DFT results

PBEsol run on TaWSe3Te (P3m1) (remark: doubtful: it includes the strain energy of another functional's geometry) finished: E_form = -0.55 eV per atom
r²SCAN run on tetragonal Ca2HfMnBi4 (P-4m2) (remark: doubtful: it includes the strain energy of another functional's geometry) finished: E_form = -0.45 eV per atom
PBEsol run on SnTa2S4Se2, sheet finished: E_form = -0.72 eV per atom
PET-MAD-S 1.6 (machine-learned potential) run on cubic LuYOsAu (F-43m) finished: E_form = -0.57 eV per atom
PBEsol run on Cs4V2S5 (Cm) finished: E_form = -0.89 eV per atom
PBE run on In2AlGaNAs3 (R3m) finished: E_form = -0.05 eV per atom
MS2 run on rhombohedral Sc2InGaO6 (R3) (remark: doubtful: it includes the strain energy of another functional's geometry) finished: E_form = -2.67 eV per atom
PBE run on cubic CdZnSc4O8 (F-43m) finished: E_form = -2.87 eV per atom
PBEsol run on trigonal Zr2Se3Te (P-3m1) (remark: doubtful: it includes the strain energy of another functional's geometry) finished: E_form = -1.23 eV per atom
PBEsol+D3(BJ) run on tetragonal NaGe5 (P-421m) (remark: doubtful: it includes the strain energy of another functional's geometry) finished: E_form = -0.02 eV per atom
LDA run on tetragonal Ni9Sn2Sb (I4/mmm) (remark: doubtful: it includes the strain energy of another functional's geometry) finished: E_form = -0.08 eV per atom
r²SCAN run on tetragonal Sr2HfTiO6 (P4/mmm) finished: E_form = -3.60 eV per atom
LDA run on trigonal Ge2Bi2Se5 (P-3m1) finished: E_form = -0.30 eV per atom
SevenNet-0 (machine-learned potential) run on rhombohedral In2GeS (R3m) finished: E_form = -0.23 eV per atom
PBE+U run on CaCoP2O7 (P-1) finished: E_form = -2.74 eV per atom
LDA run on monoclinic Hf2ZrSnS8 (P2/m) (remark: doubtful: it includes the strain energy of another functional's geometry) finished: E_form = -1.36 eV per atom
LDA run on CuGe2SnO5 (P3m1) finished: E_form = -1.06 eV per atom
PBE run on trigonal WReS2Se2 (P3m1) (remark: doubtful: it includes the strain energy of another functional's geometry) finished: E_form = -0.44 eV per atom
TPSS run on monoclinic CdSnSi2O6 (C2/c) (remark: doubtful: it includes the strain energy of another functional's geometry) finished: E_form = -2.17 eV per atom
PET-OMat-S (machine-learned potential) run on monoclinic Ti4Ir7Co (C2/m) finished: E_form = -0.41 eV per atom
PBEsol run on tetragonal Ba2SnTiO6 (P4/mmm), started as Pmmm (remark: doubtful: it includes the strain energy of another functional's geometry) finished: E_form = -2.76 eV per atom
PET-OMAD-S (machine-learned potential) run on trigonal TiMoN2 (P-3m1) finished: E_form = -1.16 eV per atom
MACE-MPA-0 (machine-learned potential) run on monoclinic HfTiV2N4 (P2/m) finished: E_form = -1.38 eV per atom
LDA run on trigonal NbSi4C3Ge2 (P3m1) (remark: doubtful: it includes the strain energy of another functional's geometry) finished: E_form = 0.09 eV per atom
RPBE run on trigonal LiNiSSe (P3m1) (remark: doubtful: it includes the strain energy of another functional's geometry) finished: E_form = -0.49 eV per atom
PBEsol run on tetragonal HfZrGeSiO8 (I-4) finished: E_form = -2.91 eV per atom
r²SCAN+rVV10 run on MgSnSe2 (P4/nmm) finished: E_form = -0.68 eV per atom
PBE+D3(BJ) run on monoclinic SnPtS2Se2 (C2/m) finished: E_form = -0.46 eV per atom
SevenNet-l3i5 (machine-learned potential) run on AlBN2 (Pmma) (remark: doubtful: it includes the strain energy of another functional's geometry) finished: E_form = -0.84 eV per atom
PET-OMat-S (machine-learned potential) run on tetragonal Hf5CN4 (I4/m) finished: E_form = -1.68 eV per atom
PBE+U run on EuCu5In (R-3m) finished: E_form = -0.14 eV per atom
PET-OMat-S (machine-learned potential) run on rhombohedral Mn3PdFe3 (R3) finished: E_form = 0.08 eV per atom